Mo0.72Ti0.16Y0.12 glass | r2SCAN (remark: a learned potential made the glass; some cells are partly ordered; this method failed its lab check) | total thermal conductivity at 100 K 2.40 W/m-K | total thermal conductivity at 150 K 3.43 W/m-K | total thermal conductivity at 200 K 4.41 W/m-K | total thermal conductivity at 250 K 5.37 W/m-K | total thermal conductivity at 400 K 8.26 W/m-K | total thermal conductivity at 500 K 10.2 W/m-K
amorphous W62Si38 | r2SCAN (remark: a learned potential made the glass; this method failed its lab check) | total thermal conductivity at 100 K 1.64 W/m-K | total thermal conductivity at 150 K 2.33 W/m-K | total thermal conductivity at 200 K 3.00 W/m-K | total thermal conductivity at 250 K 3.67 W/m-K | total thermal conductivity at 400 K 5.70 W/m-K | total thermal conductivity at 500 K 7.07 W/m-K
Ta0.46Ti0.44Ni0.1 glass | r2SCAN (remark: a learned potential made the glass; some cells are partly ordered; this method failed its lab check) | total thermal conductivity at 100 K 1.95 W/m-K | total thermal conductivity at 150 K 2.79 W/m-K | total thermal conductivity at 200 K 3.61 W/m-K | total thermal conductivity at 250 K 4.42 W/m-K | total thermal conductivity at 400 K 6.85 W/m-K | total thermal conductivity at 500 K 8.48 W/m-K
Ni0.63Cu0.09Si0.28 glass | r2SCAN (remark: a learned potential made the glass; some cells are partly ordered; this method failed its lab check) | total thermal conductivity at 600 K 13.4 W/m-K
amorphous W90Si10 | r2SCAN (remark: a learned potential made the glass; some cells are partly ordered; this method failed its lab check) | total thermal conductivity at 600 K 10.3 W/m-K
W–Ir–Ta glass (50 at.% W, 40 at.% Ir and 10 at.% Ta) | r2SCAN (remark: a learned potential made the glass; this method failed its lab check) | total thermal conductivity at 100 K 1.99 W/m-K | total thermal conductivity at 150 K 2.80 W/m-K | total thermal conductivity at 200 K 3.58 W/m-K | total thermal conductivity at 250 K 4.35 W/m-K | total thermal conductivity at 400 K 6.71 W/m-K | total thermal conductivity at 500 K 8.32 W/m-K
Ni0.59Al0.22Nb0.12W0.07 glass | r2SCAN (remark: a learned potential made the glass; some cells are partly ordered; this method failed its lab check) | total thermal conductivity at 600 K 9.92 W/m-K
amorphous Ni63Si20B17 | r2SCAN (remark: a learned potential made the glass; this method failed its lab check) | total thermal conductivity at 600 K 10.1 W/m-K
amorphous B40Mo37W13N10 | r2SCAN (remark: a learned potential made the glass; this method failed its lab check) | total thermal conductivity at 600 K 8.98 W/m-K
W–Ta–B glass (50 at.% W, 10 at.% Ta and 40 at.% B) | r2SCAN (remark: a learned potential made the glass; this method failed its lab check) | total thermal conductivity at 600 K 9.06 W/m-K
Ni–Pd–P glass (40 at.% Ni, 40 at.% Pd and 20 at.% P) | r2SCAN (remark: a learned potential made the glass; this method failed its lab check) | total thermal conductivity at 600 K 12.5 W/m-K
W0.56Cu0.39P0.05 glass | r2SCAN (remark: a learned potential made the glass; some cells are partly ordered; this method failed its lab check) | total thermal conductivity at 600 K 9.95 W/m-K
W–Ir glass (60 at.% W and 40 at.% Ir) | r2SCAN (remark: a learned potential made the glass; this method failed its lab check) | total thermal conductivity at 100 K 2.05 W/m-K | total thermal conductivity at 150 K 2.90 W/m-K | total thermal conductivity at 200 K 3.72 W/m-K | total thermal conductivity at 250 K 4.54 W/m-K | total thermal conductivity at 400 K 7.02 W/m-K | total thermal conductivity at 500 K 8.71 W/m-K
W0.4Ni0.25Si0.1P0.25 glass | r2SCAN (remark: a learned potential made the glass; this method failed its lab check) | total thermal conductivity at 100 K 1.50 W/m-K | total thermal conductivity at 150 K 2.09 W/m-K | total thermal conductivity at 200 K 2.66 W/m-K | total thermal conductivity at 250 K 3.22 W/m-K | total thermal conductivity at 400 K 4.93 W/m-K | total thermal conductivity at 500 K 6.10 W/m-K
amorphous W64N36 | r2SCAN (remark: a learned potential made the glass; this method failed its lab check) | total thermal conductivity at 100 K 1.44 W/m-K | total thermal conductivity at 150 K 2.03 W/m-K | total thermal conductivity at 200 K 2.59 W/m-K | total thermal conductivity at 250 K 3.15 W/m-K | total thermal conductivity at 400 K 4.84 W/m-K | total thermal conductivity at 500 K 6.00 W/m-K
amorphous Zr67W28Ir5 | r2SCAN (remark: a learned potential made the glass; some cells are partly ordered; this method failed its lab check) | total thermal conductivity at 100 K 2.04 W/m-K | total thermal conductivity at 150 K 2.90 W/m-K | total thermal conductivity at 200 K 3.73 W/m-K | total thermal conductivity at 250 K 4.56 W/m-K | total thermal conductivity at 400 K 7.06 W/m-K | total thermal conductivity at 500 K 8.76 W/m-K